Simulation summary

With SCAN+rVV10, we obtain for substitutional molybdenum on the gallium site in GaN (1 out of 18) (remark: doubtful: the moment doesn't fit the electron count, so bands are partly filled on this k-mesh) a total spin magnetic moment of the cell of 1.518 μB and a maximum atom-resolved spin moment of 1.250 μB.